Calculated properties

HSE06-D3//r2SCAN+rVV10 predicts that HF adsorbed on Si(100)-(2×1), with one Cl on each dimer atom (coverage 0.85 per nm², intact) (remark: not checked against measurements) has an E_ads (negative for stable adsorption) of -0.17 eV.
RPBE-D3//r2SCAN+rVV10 gives EtOH adsorbed on bare anatase TiO2(101) (adsorbed as the whole molecule, 0.86 per square nanometre) an E_ads (negative for stable adsorption) of -1.02 eV.